Formula  Space group  Case  Theory  Result
tetragonal CdNi2Al  No. 123  -  PBEsol  elastic constant C13 131.2 GPa; elastic constant C33 180.3 GPa; elastic constant C44 93.72 GPa; Poisson's ratio (Hill average) 0.329; longitudinal speed of sound in a polycrystal 5.258 km/s; transverse speed of sound in a polycrystal 2.655 km/s
layered perovskite Sr2Nb2O7  No. 36  -4.5% biaxial strain in the (001) plane  PBEsol  mean electron effective mass 1.74 m_e